First-principles data

AsPdS [P213, cubic] by r²SCAN => shear modulus 41.1 GPa, Young's modulus 109 GPa, Poisson ratio 0.33, density 6.59 g/cm³, hydrostatic bulk modulus 110 GPa, universal anisotropy index 0.14
CrMn4Ta5 [P4/mmm, tetragonal] by r²SCAN => bulk modulus 242 GPa